compound, space group, method, remark, net spin moment [μB/atom]
OZn3, Pc, DFT (r2SCAN), -, 0.00
BiO2Se, P4/nmm, r2SCAN+rVV10, -, 0.00
BiGa5Ge2, P21, DFT (r2SCAN), -, 0.00
BiOY, R-3m, r2SCAN+rVV10, -, 0.00
FeNi9Al2, P-3m1, DFT (r2SCAN), -, 0.60
CuMn, P4/nmm, DFT (r2SCAN), -, 0.00
AuCuSe, I41/a, r2SCAN+rVV10, -, 0.00
Al3O5, P-1, DFT (r2SCAN), -, 0.00
S5SnVY, P4/nmm, r2SCAN+rVV10, -, 0.00
Cd5Fe8Ga6Mn2S28, I-42m, DFT (r2SCAN), the magnetic order is undecided, 0.20
S, R-3, r2SCAN+rVV10, -, 0.00
TlNiO3, Pnma, DFT (r2SCAN), -, 0.20
Co6Ir, I4/mmm, DFT (r2SCAN), -, 1.78
YAu3O6, C2/m, DFT (r2SCAN), -, 0.00
PdTe, P21/c, r2SCAN+rVV10, -, 0.00
Y2ZrGeTe6, P63/mcm, r2SCAN+rVV10, -, 0.00
GeN2Sn, I-42d, r2SCAN+rVV10, -, 0.00
Ga5Ge3, P-43m, DFT (r2SCAN), -, 0.00
Cr2FePtRhTe4, P3m1, DFT (r2SCAN), the magnetic order is undecided, 0.42
LiMnO2, I-42d, hybrid DFT (HSE06), -, 0.00
As2CdPb2, R-3m, r2SCAN+rVV10, -, 0.00
Cr3Fe5MgNi3O16, Cm, DFT (r2SCAN), -, 0.00
Ba2Co6O14Pt3, R-3m, r2SCAN+U, -, 0.00
CdI2-type S2Si, -, vdW-DF-cx, -, 0.00